Computed values

With DFT (r2SCAN), we obtain for Al₆LaPt₃ [P2₁/m] a DOS at EF of 0.35 per eV per atom.

With DFT (r2SCAN), we obtain for AuZnGa [F-43m] a DOS at EF of 0.32 per eV per atom.

With DFT (r2SCAN), we obtain for Y2Pd3In5 [Cmc21] a DOS at EF of 0.44 per eV per atom.

Calculations on Cu₅Rh₆Sb [Cmmm] with DFT (r2SCAN) yield a DOS at EF of 1.04 per eV per atom.

Calculations on BiLa₅ [Cmmm] with DFT (r2SCAN) yield a DOS at EF of 1.18 per eV per atom.

Calculations on Rh₂Sn [Pnma] with DFT (r2SCAN) yield a DOS at EF of 0.55 per eV per atom.

Calculations on Al₃Fe₄Ga [Pmmm] with DFT (r2SCAN) yield a DOS at EF of 0.22 per eV per atom.

With DFT (r2SCAN), we obtain for η-AuSn₄ [Ccce] a DOS at EF of 0.43 per eV per atom.

Calculations on Ca3Ni4Zn4 [I-43m] with DFT (r2SCAN) yield a DOS at EF of 0.74 per eV per atom.

With DFT (r2SCAN), we obtain for Sc3Cu2In4 [C2/m] a DOS at EF of 0.52 per eV per atom.

With DFT (r2SCAN), we obtain for CoErGe [Pnma] a DOS at EF of 0.39 per eV per atom.

Calculations on MoSi₂Ta₂ [P4/mbm] with DFT (r2SCAN) yield a DOS at EF of 0.51 per eV per atom.

With DFT (r2SCAN), we obtain for Ni₂RhW [Pnma] a DOS at EF of 0.63 per eV per atom.

With r2SCAN+U, we obtain for Ca₃Fe₂Mn₆O₂₄Sr₅ [Pm] a DOS at EF of 0.063 per eV per atom.

With DFT (r2SCAN), we obtain for As₄Hf₂NiPd₃Ti [Pm] a DOS at EF of 0.091 per eV per atom.

Calculations on LaPt₂Y₃ [Pmc2₁] with DFT (r2SCAN) yield a DOS at EF of 0.86 per eV per atom.